{"formula": "S2 Sb2 Se1", "sg": "R-3m, No. 166", "xc": "r2SCAN+rVV10", "average volume per atom [Å^3/atom]": 25.3}